{"compound": "amorphous SiO2 with 1.4 × 10¹⁴ free OH groups/cm²", "system": "etch step (*O)3Si(OH) + HF(g) → (*O)3SiF + H2O(g) (HF replacing OH), at the Si that starts bonded to O at 1.62, O at 1.64, O at 1.64 and O at 1.66 Å, whose 1.62 Å bond breaks, 1.45 nm² cell", "method": "HSE06-D3(BJ)//r²SCAN+rVV10", "remark": "not checked against measurements; one patch of a glass that a learned potential made; one site of one small amorphous model; the surface is metastable, as it has a lower form", "adsorption energy before reaction (negative if bound) [eV]": -0.58}
{"compound": "bare Ge(100), with buckled dimers (p(2×2))", "system": "reaction SiCl4 → SiCl3* + Cl* (dissociative adsorption), 1.28 nm² cell", "method": "rev-vdW-DF2//r²SCAN+rVV10", "remark": "not checked against measurements", "adsorption energy before reaction (negative if bound) [eV]": -0.39, "reaction energy (from the separated reactants to the product) [eV]": -1.32, "reaction energy (from the separated reactants to the product, at the best site found) [eV]": -1.49}
{"compound": "Si(110) capped by a monolayer of H, one on each topmost Si", "system": "etch step (*Si)(*SiH)2SiI + I(g) → (*SiH)2SiI2 + *Si• (I• breaking the Si-Si back bond), 1.25 nm² cell", "method": "r²SCAN+rVV10", "remark": "not checked against measurements; without the halogen atom's spin-orbit coupling", "adsorption energy before reaction (negative if bound) [eV]": -0.54, "reaction energy (from the separated reactants to the product) [eV]": -0.38}
{"compound": "bare GaAs(110)", "system": "etch step *GaCl2 + HCl(g) → *GaCl2-Cl + H (on 1 As), where Cl is shared with Ga (HCl splitting its H-Cl bond; once the site has reacted with 2 HCl), 1.35 nm² cell", "method": "RPBE//r²SCAN+rVV10", "remark": "not checked against measurements", "adsorption energy before reaction (negative if bound) [eV]": 0.05, "reaction energy (from the separated reactants to the product) [eV]": -0.29}
{"compound": "NH2/NH-terminated a-Si3N4 (4.3 NH2 nm⁻², 4.3 NH nm⁻²)", "system": "etch step (*N)3Si(OH) + H2O(g) → (*N)2Si(OH)2 + *NH (H2O breaking the Si-N back bond), at the Si that starts bonded to O at 1.65, N at 1.74, N at 1.75 and N at 1.77 Å, whose 1.77 Å bond breaks, 1.16 nm² cell", "method": "RPBE//r²SCAN+rVV10", "remark": "not checked against measurements; one patch of a glass that a learned potential made; one site of one small amorphous model; the surface is metastable, as it has a lower form", "adsorption energy before reaction (negative if bound) [eV]": -0.13, "reaction energy (from the separated reactants to the product, at the best site found) [eV]": -0.08}
{"compound": "hydroxylated α-Al2O3(0001), with 15.3 bridging OH per nm²", "system": "reaction O-H* + SiHMe(OEt)2 → O-SiHMe(OEt)* + EtOH (first ligand exchange), 1.37 nm² cell", "method": "HSE06-D3(BJ)//r²SCAN+rVV10", "remark": "not checked against measurements", "adsorption energy before reaction (negative if bound) [eV]": -1.01, "reaction energy (from the separated reactants to the separated products) [eV]": -0.37, "reaction energy (from the separated reactants to the separated products, at the best site found) [eV]": -0.60, "reaction energy (from the separated reactants to the adsorbed products, before desorption) [eV]": -1.16, "desorption energy of the gaseous product [eV]": 0.79}
{"compound": "Si0.5Ge0.5(100)-(2×1), with one H on each dimer atom", "system": "etch step (*Ge)2(*SiH)Ge• + XeF2(g) → (*Ge)2(*SiH)GeF + XeF(g) (the dangling bond taking F from XeF2), 1.22 nm² cell", "method": "HSE06-D3(BJ)//r²SCAN+rVV10", "remark": "not checked against measurements; one random arrangement of the alloy", "adsorption energy before reaction (negative if bound) [eV]": -0.26}
{"compound": "aminated monoclinic HfO2(001), with 3.8 bridging NH2 and 3.8 bridging OH per nm²", "system": "reaction N-H* + AlMe3 → N-AlMe2* + CH4 (first ligand exchange), 1.06 nm² cell", "method": "r²SCAN+rVV10", "remark": "not checked against measurements", "adsorption energy before reaction (negative if bound) [eV]": -1.64, "reaction energy (from the separated reactants to the separated products) [eV]": -2.17, "reaction energy (from the separated reactants to the separated products, at the best site found) [eV]": -2.31, "reaction energy (from the separated reactants to the adsorbed products, before desorption) [eV]": -2.43, "desorption energy of the gaseous product [eV]": 0.26}
{"compound": "hydroxylated wz-ZnO ((10-10)) with surface densities of 3.0 terminal OH, 3.0 bridging OH and 3.0 H2O per nm²", "system": "reaction O-H* + SiH(NMe2)3 → O-SiH(NMe2)2* + HNMe2 (first ligand exchange), 1.34 nm² cell", "method": "RPBE//r²SCAN+rVV10", "remark": "not checked against measurements", "adsorption energy before reaction (negative if bound) [eV]": 0.47, "reaction energy (from the separated reactants to the separated products) [eV]": 0.23, "reaction energy (from the separated reactants to the separated products, at the best site found) [eV]": -0.20}